Computed values

barium aluminum tantalate in Fm-3m, neutral vacancy on the oxygen sublattice, 40-atom cell, from the pure elements
functional: MACE-MPA-0 (machine-learned potential)
formation energy: 6.26 eV